DFT results

Crystal & Space group & Case & Theory & Remark & Result \\
\hline
AlSeAt & C2/m & neutral At interstitial, 36-atom cell, from the pure elements & r2SCAN+D3(BJ) & doubtful: it includes the strain energy of another functional's geometry & defect formation enthalpy ΔH$_{f}$ 1.3 eV \\
TaVFe & P4/nbm & - & HSE06 & - & atomic volume 14 A^3/atom \\
AgCo$_{4}$MnTe$_{8}$ & F$\bar{4}$3m & - & r²SCAN & - & formation energy per atom -0.2 eV atom⁻¹ \\
W2S3Te & C2/m & sheet, 2 layers & r2SCAN+D3(BJ) & - & cleavage energy 0.5 J/m² \\
MgZn$_{6}$O$_{7}$ & Imm2 & neutral Zn vacancy (site 1 of 3), 28 atoms per supercell, pure elements as reference & SCAN+rVV10 & doubtful: it includes the strain energy of another functional's geometry & defect formation enthalpy ΔH$_{f}$ 6.2 eV \\
SnGeSeTe (11$\bar{2}$0) & R3m & 10.5 Å thick film & LDA & - & electron affinity (EA) 4.4 eV \\
magnesium sulfate (100) & I$\bar{4}$ & 13.1 Å thick film & r2SCAN+D3(BJ) & doubtful: it includes the strain energy of another functional's geometry & surface energy per unit area 0.5 J/m² \\
Rh$_{3}$Pt (0001) & P6$_{3}$/mmc & 6.6 Å thick film & LDA & - & vacuum work function 5.7 eV \\
In3GaSb4Se4Te8 & Pm & - & PET-OMAD-S (machine-learned potential) & doubtful: it includes the strain energy of another functional's geometry & formation energy per atom -0.2 eV atom⁻¹ \\
CaMgIn & P31m & neutral Ca-on-Mg antisite, 27-atom cell, from the pure elements & PBEsol & - & defect formation enthalpy ΔH$_{f}$ 0.2 eV \\
Pt4Pd4Bi & I4/mmm & (110) surface, 12.0 Å film & r²SCAN & - & vacuum work function 5.4 eV \\
Ta$_{5}$Ru$_{6}$Cu (001) & Immm & 6.6 Å thick film & vdW-DF2 & - & vacuum work function 5.1 eV \\
Lu$_{5}$ScAl$_{2}$N & I4mm & - & HSE06 & - & electronic density of states near the Fermi level (within about 0.4 eV) 0.653 states/eV per atom; excess enthalpy over a mechanical mixture of Fm$\bar{3}$m Sc$_{6}$Al$_{2}$N and Fm$\bar{3}$m Lu$_{6}$Al$_{2}$N 5.713 meV per atom \\
Ge$_{6}$SnSe$_{8}$ & - & neutral Se vacancy (next to 2 Ge and 1 Sn) in a sheet, cell size N$_{atoms}$ = 30 & GAM & - & IP 5.0 eV \\
zinc metavanadate & Amm2 & neutral native Zn interstitial, cell size N$_{atoms}$ = 36 & PBEsol+DMFT & - & largest screened d-shell local moment in the paramagnetic phase 1.007 μ_B; largest instantaneous d-shell moment m$_{inst}$ 1.661 μ_B \\
ordered Rb$_{0.5}$Li$_{0.5}$Br & P4/nmm & - & HSE06 & - & formation energy per atom -1.8 eV atom⁻¹ \\
CuTe$_{2}$Se$_{2}$ & P$\bar{1}$ & neutral Se-on-Te antisite, 30 atoms per supercell, pure elements as reference & HSE06 & doubtful: it includes the strain energy of another functional's geometry & defect formation enthalpy ΔH$_{f}$ 0.0 eV \\
PtSnTa$_{2}$Se$_{8}$ & P3m1 & neutral Ta vacancy (site 1 of 2), cell size N$_{atoms}$ = 36 & HSE06+D3(BJ) & - & electronic density of states near the Fermi level (within about 0.4 eV) 0.269 states/eV per atom \\
ordered Ga$_{0.75}$Al$_{0.25}$N & Pmm2 & neutral Ga vacancy (site 1 of 2), 32 atoms per supercell, pure elements as reference & r²SCAN & - & defect formation enthalpy ΔH$_{f}$ 7.4 eV \\
Nb$_{9}$Mo$_{7}$ & Pm$\bar{3}$m & Zr-on-Nb substitution (next to 8 Nb), 1 in every 18 substituted & r²SCAN & - & electronic density of states near the Fermi level (within about 0.4 eV) 0.800 states/eV per atom \\
FePt4Pd & - & (101) film, about 11 Å thick, with Co for the outermost Pt & r²SCAN & - & vacuum work function 4.4 eV \\
RhAgCu5Ta & P4/mmm & - & PBEsol & doubtful: the cells may differ in a second way, such as a distortion that only some of them made, so their differences needn't come from the stated change & density ρ 11.13 g/cm3; average nearest-neighbor distance ⟨d$_{NN}$⟩ 2.597 Å; average nearest-neighbor distance around Ta (CN = 12) 2.656 Å \\
Mn$_{3}$FeNi$_{12}$ & Cmmm & neutral Ni vacancy (site 3 of 5), 32 atoms per supercell, pure elements as reference & HSE06 & doubtful: it includes the strain energy of another functional's geometry & defect formation enthalpy ΔH$_{f}$ 2.2 eV \\
CaLaAsSe (11$\bar{2}$0) & R3m & 10.7 Å thick film & HSE06 & - & theoretical energy gap 1.2 eV \\